When the point defect Vac_Au^{×} (next to 8 Au and 4 V) in AgAu6V (P4/mmm, no. 123) (32-atom cell) is calculated with HSE06, the net spin magnetization integrated over the cell is 0.000 Bohr magnetons.
When the point defect Si_Fe^{×} (site 1 of 2) in Fe2LaSi (R3m, no. 160) (32-atom cell) is calculated with PBEsol (remark: doubtful), the net spin magnetization integrated over the cell is 12.63 Bohr magnetons.
When the point defect Mn_Ge in scheelite-type hafnium germanate (1 in 4) is calculated with r2SCAN, the net spin magnetization integrated over the cell is 3 Bohr magnetons and the largest atomic spin magnetic moment is 2.524 Bohr magnetons.
We ran rVV10 on the point defect Se_Cl in Y2H2ClI3 (P3m1, no. 156) (1 in 4) (remark: doubtful: the moment doesn't fit the electron count, so bands are partly filled on this k-mesh) and found that its net spin magnetization integrated over the cell is 0.771 Bohr magnetons and its largest atomic spin magnetic moment is 0.283 Bohr magnetons.
When a neutral P vacancy (next to 3 Al and 1 Ga) in InGa2Al3P6 (P3m1) (48-atom cell) is calculated with r2SCAN+rVV10 (remark: doubtful), the net spin magnetization integrated over the cell is 0.996 Bohr magnetons.
When the point defect In_Zn (site 3 of 3) in Zn3S2Se (Cmc2_1, no. 36) (16.7% In) is calculated with CAM-B3LYP (remark: doubtful), the net spin magnetization integrated over the cell is 0.250 Bohr magnetons and the largest atomic spin magnetic moment is 0.118 Bohr magnetons.
We ran LDA on Sb substituting for Zn (site 2 of 3) in Mg3Zn3S4Se2 (P3m1) (1 in 12) (remark: doubtful: the moment doesn't fit the electron count, so bands are partly filled on this k-mesh) and found that its net spin magnetization integrated over the cell is 0.777 Bohr magnetons and its largest atomic spin magnetic moment is 0.205 Bohr magnetons.
When La substituting for Sr in Sr2RuAlO6 (Fm-3m) (1 in 8) is calculated with r2SCAN (remark: not the ground state; doubtful: two programs disagree under PBEsol), the net spin magnetization integrated over the cell is 11 Bohr magnetons.